compound	symmetry	system	measured	functional	remark	result
hexagonal PbTe (lead telluride)	P6_3/mmc, #194	(11-20) face, t_film = 6.7 Å	PbTe (cubic, Fm-3m): work function = 5 eV (298 K)	r2SCAN	-	work function φ 4.5 eV
C15 ytterbium dialuminide	-	substitutional cadmium impurity at the aluminum site, 1 of 16 replaced	-	MACE-MPA-0 (machine-learned potential)	-	substitution energy 0.2 eV
HfV3Al2C2	P3m1	Mo substituting for V (site 3 of 3), 1 in 12	-	SOGGA11	-	substitution energy 0.4 eV
tetragonal Y2CoAl	P4/mmm, #123	substitutional germanium impurity at the aluminum site, 1 of 8 replaced	-	HSE06	-	substitution energy -0.7 eV
Sc3VO7	C2221	Sn substituting for V, 1 in 4	-	r2SCAN	-	calculated width of the largest electronic gap close to EF 1.951 eV; calculated energy gap between occupied and unoccupied states 0.000 eV
tetragonal Mg2PdSn2	I4_1/amd, #141	-	-	PBEsol	without LO-TO splitting	highest optical phonon frequency at Γ 263 cm^-1
face-centered cubic gold	-	(0001) face, t_film = 9.8 Å	Au (Fm-3m): work function = 5.1 eV (photoelectric)	r2SCAN	-	work function φ 5.1 eV
monoclinic Ca2HfZrSb4	P2/m, #10	neutral hafnium antisite on the zirconium site, relative to the pure elements, supercell of 32 atoms	-	SCAN+rVV10	doubtful: it includes the strain energy of another functional's geometry	formation energy 0.5 eV
Zn3Se2S	I-4m2	-	-	PBEsol	-	polycrystalline shear modulus in the Voigt-Reuss-Hill approximation 30.60 GPa; E_Hill 80.07 GPa; Poisson's ratio (Voigt–Reuss–Hill average) 0.308; longitudinal acoustic velocity (polycrystalline average) 4.692 km s⁻¹; vt (polycrystal) 2.470 km s⁻¹; θD from elastic constants 296.6 K
LiCaAs	-	(001) slab, ca. 8 Å thick, outermost calcium exchanged for cadmium	-	HSE06	-	valence band maximum below the vacuum level 4.2 eV
Al2NP	R3m	-	-	r2SCAN+D3(BJ)	-	unit-cell parameter a 3.441 Å; cell length c 17.32 Å
trigonal YSc2	P-3m1, #164	substitutional zirconium impurity at the yttrium site, 1 of 9 replaced	-	r2SCAN	-	DOS within ~0.4 eV of EF 1.643 states/eV per atom
tetragonal LaYAgAl	P4mm, #99	-	-	LDA	-	DOS within ~0.4 eV of EF 0.738 states/eV per atom
UScS3	Cmcm	Cd substituting for Sc, 1 in 6	-	N12	-	DOS within ~0.4 eV of EF 0.945 states/eV per atom; spin polarisation near the Fermi level 82.85 %; M_tot per cell 15.43 μB; largest on-site spin moment 2.433 μB
monoclinic Ga5Al3P5As3	Pm, #6	-	-	r2SCAN	-	unit-cell parameter a 7.938 Å; b 3.914 Å; cell length c 11.13 Å
rhombohedral YZrPSe	R3m, #160	(11-20) face, t_film = 3.8 Å	-	PBEsol	-	DOS within ~0.2 eV of EF 0.947 states/eV per atom
tetragonal Rb2MnCl4 (rubidium tetrachloromanganate(II))	I4/mmm, #139	substitutional oxygen impurity at the chlorine site (next to 1 Mn), 1 of 16 replaced	-	r2SCAN	-	M_tot per cell 1 μB; largest on-site spin moment 4.504 μB
rhombohedral BaTiF6 (barium hexafluorotitanate)	R-3m, #166	(11-20) face, t_film = 3.7 Å	-	HISS+SOC	-	electron affinity 3.3 eV
orthorhombic Zn2NI	Pnma, #62	(100) face, t_film = 9.5 Å	-	LDA	-	valence band maximum below the vacuum level 6.1 eV
hexagonal ScSH	P-6m2, #187	(11-20) face, t_film = 3.5 Å	-	WC	-	electron affinity 5.5 eV
monoclinic VTeSe4	C2/m, #12	substitutional antimony impurity at the tellurium site, 1 of 6 replaced	-	rVV10	-	substitution energy -0.6 eV
L12 Pt3Sn	-	substitutional nickel impurity at the tin site, 1 of 8 replaced	-	r2SCAN	-	substitution energy 1.6 eV
monoclinic TaWS2Se2	Pm, #6	substitutional bromine impurity at the selenium site (site 1 of 4), 1 of 8 replaced	-	rev-vdW-DF2	-	DOS within ~0.4 eV of EF 0.358 states/eV per atom
tetragonal Y4MnRe5Ni2Si8	I-42m, #121	-	-	PBEsol	-	volume per atom 16 Å3/atom
tetragonal HfPdIn2	P4/mmm, #123	substitutional germanium impurity at the indium site, 1 of 16 replaced	-	r2SCAN	-	DOS within ~0.4 eV of EF 0.374 states/eV per atom
triclinic Fe2NiP	P1, #1	substitutional osmium impurity at the iron site (next to 7 Fe, 3 Ni and 4 P), 1 of 16 replaced	-	PBEsol	doubtful: it relaxed to a cell whose proportions differ from the given one's by over 8%	DOS within ~0.4 eV of EF 0.785 states/eV per atom; spin polarisation near the Fermi level -21.59 %; M_tot per cell 27.49 μB; largest on-site spin moment 2.220 μB
Ti2WRh	P4/mmm	-	-	MVS	-	DOS within ~0.2 eV of EF 0.558 states/eV per atom; ⟨vF⟩ 4.426 10⁵ m/s
Rb2Pt4SeS5	Cm	-	-	HSE06	-	effective mass of electrons 0.47 mₑ
monoclinic ordered Hf0.4Zr0.6C	C2/m, #12	(100) face, t_film = 4.7 Å	-	r2SCAN	-	surface energy 4.1 J/m²
triclinic Ca3Ag4Al7	P-1, #2	-	-	r2SCAN+D3(BJ)	-	DOS within ~0.4 eV of EF 0.352 states/eV per atom
tetragonal WRh8	I4/mmm, #139	(100) face, t_film = 8.1 Å	-	rev-vdW-DF2	doubtful: it includes the strain energy of another functional's geometry	surface energy 2.9 J/m²
B20 PtAl	-	substitutional iridium impurity at the platinum site, 1 of 16 replaced	-	TM	doubtful: it includes the strain energy of another functional's geometry	substitution energy 0.6 eV